First-principles data

Crystal  System  Method  Remark  Initial-state term of ΔE_B(N 1s) relative to the substrate line [eV]
clean (10-10) surface of AlN  N atom (bonded to N and O) of intact adsorbed N2O, surface coverage 1.08 nm⁻²  r²SCAN ΔSCF on r²SCAN+rVV10 geometries  its lab check passed, but had no case like this  3.69